Calculated properties

* CoPdPt₃Ni₄ (#42): EAM (force field) bulk modulus B 205 GPa
* In₂Ga₂AlN₅ (#5): DFT (PBEsol) bulk modulus B 167 GPa